Calculated properties

PBEsol on r2SCAN+rVV10 geometries gives a freestanding HfO2 membrane with (101) faces and 7 cation layers, derived from the polar oIII polymorph (Pca2_1) (without surface passivation, polar axis along [001]) (remark: not checked against measurements; it may have no barrier to the lower form; only metastable) an E_vac at the face with positive polarisation charge referenced to E_vac at the face with negative polarisation charge of -2.12 eV.
r2SCAN on r2SCAN+rVV10 geometries gives a freestanding Hf0.5Zr0.5O2 membrane with (101) faces and 8 cation layers, derived from the polar oIII polymorph (Pca2_1) (polar c axis, layer-by-layer Hf/Zr ordering, OH⁻ and H⁺ adsorbed on the positive and negative faces respectively, each at 1 per 37 Å²) (remark: not checked against measurements; sensitive to the arrangement of H) an E_vac at the face with positive polarisation charge referenced to E_vac at the face with negative polarisation charge of 0.15 eV.
r2SCAN on r2SCAN+rVV10 geometries gives a free-standing (001) film of 6 cation layers cut from polar orthorhombic (Pca21) ZrO2 (polar axis c, at -1.5% biaxial strain, with 1 × (OH⁻ added on the positive face and H⁺ added on the negative face) per 26 Å² cell) (remark: not checked against measurements; sensitive to the arrangement of H) an E_vac at the face with positive polarisation charge referenced to E_vac at the face with negative polarisation charge of -0.48 eV.
HSE06 on r2SCAN+rVV10 geometries gives a free-standing (0001) film of 6 cation layers cut from wurtzite (P63mc) AlN (2×2 cell, with 3 × (Cl⁻ added on the positive face and H⁺ added on the negative face) per 33 Å² cell) (remark: not checked against measurements; sensitive to the arrangement of H) an E_vac at the face with positive polarisation charge referenced to E_vac at the face with negative polarisation charge of 4.54 eV.
HSE06 on r2SCAN+rVV10 geometries predicts that a free-standing wurtzite (P6_3mc) GaN(0001) slab with 3 cation layers (2×2 in-plane cell, positive termination decorated with F⁻ and negative termination with H⁺, 3 of each per 35 Å²) (remark: not checked against measurements; sensitive to the arrangement of H) has an E_vac at the face with positive polarisation charge referenced to E_vac at the face with negative polarisation charge of 3.21 eV.
r2SCAN on r2SCAN+rVV10 geometries gives a free-standing wurtzite (P6_3mc) ZnO(0001) slab with 6 cation layers (2×2 in-plane cell, positive termination decorated with Cl⁻ and negative termination with H⁺, 2 of each per 36 Å²) (remark: not checked against measurements; sensitive to the arrangement of H) an E_vac at the face with positive polarisation charge referenced to E_vac at the face with negative polarisation charge of 2.45 eV.